Calculated properties

[LDA] rutile GeO2 in P42/mnm, -0.8% biaxial strain in the (001) plane: out-of-plane strain ε⊥ for the (001) orientation = 0.519 %
[LAK] Pt in Fm-3m: near-Fermi-level density of states (DOS, window half-width ≈ 0.2 eV) = 1.873 states/eV per atom, mean carrier speed at the Fermi energy = 3.998 10⁵ m/s, G_Hill = 30.26 GPa, VRH-averaged elastic modulus E = 86.57 GPa, elastic tensor component C11 = 246.9 GPa, elastic tensor component C12 = 188.3 GPa [measured: shear modulus = 64.1 GPa, Young's modulus = 168 GPa (293 K), C11 = 347 GPa (cubic, single crystal, 298 K), C12 = 250.7 GPa (fcc, 298 K)]